According to LAK on r2SCAN geometries, an O atom (bonded to 1 In and 2 Ga; to 1 In, 2 Ga and 1 Zn without the defect; 2.73 Å from the defect) at an O vacancy holding one H (charge -1; as H on metal; the missing O was bonded to 2 In and 2 Zn; nearest metals Zn at 1.8 Å, In at 2.1 Å, Zn at 2.1 Å, In at 2.4 Å and Ga at 3.3 Å) in amorphous InGaZnO4 (cooled at 270 K/ps) (remark: such values missed their lab check; a learned potential made the glass; it may ionize in a larger cell; metals trap two of the electrons, and in HSE06 such forms are almost never as stable as charge +1) has a ¹⁷O quadrupolar coupling constant C_Q of 3.43 MHz.